Calculated properties

## Fe2PtPd in Pmmm
DFT (PBE) results
magnetic moment per atom: 1.65 μ_B/atom

## Ga4P2AsSb (11-20) surface in R3m, 10.2 Å film
r2SCAN meta-GGA results
ionisation energy: 5.06 eV

## Fe5PtNi4 (110) surface in Pmmm, 8.4 Å film
DFT (PBE) results
density of states N(E) averaged over approximately EF ± 0.2 eV: 0.893 states/eV per atom
degree of spin polarisation around EF: -63.09 %
maximum local spin moment: 2.955 μ_B

## GaAl3B2P6 in Cm
r2SCAN+rVV10 results
calculated band gap Eg: 0.91 eV

## InAlPSb in Pmm2, neutral missing antimony atom, 32-atom cell
DFT (PBE) results
mean outward displacement of first-shell atoms from the defect site: -0.251 angstrom
largest host-atom relaxation distance: 0.619 angstrom

## NbSi3C4 in P3m1, neutral missing carbon atom (site 1 of 4), 32-atom cell, from the pure elements
DFT (PBEsol) results
remark: doubtful: it includes the strain energy of another functional's geometry
formation enthalpy: 2.88 eV

## Zr4NbN5 in C2/m, substitutional oxygen on the nitrogen site (next to 6 Zr), 10% O
r2SCAN meta-GGA results
remark: doubtful: the cells may differ in a second way, such as a distortion that only some of them made, so their differences needn't come from the stated change
density of states N(E) averaged over approximately EF ± 0.4 eV: 0.295 states/eV per atom

## CaMg2AsN in C2/m
DFT (PBE) results
mh* (harmonic average over directions): 0.319 mₑ
Voigt–Reuss–Hill shear modulus: 24.89 GPa
E_VRH: 63.48 GPa
highest phonon frequency at q = 0 for the cell used in the calculation: 551.6 cm⁻¹
ν (Hill average): 0.275
polycrystalline longitudinal sound velocity: 5.432 km/s